Simulation summary

Na2Pd(OH)6 (P-3) by HSE06 → theoretical Eg (1L) 4.51 eV